Measurements on undoped AsS (realgar, P21/c) find a band gap of 2.5 eV. Within HISS, a neutral native As interstitial (Asᵢ) in orthorhombic AsS (arsenic monosulfide) [P2₁2₁2₁, no. 19] (32-atom supercell) (remark: doubtful) is found to have a computed largest gap near E_F of 1.349 eV.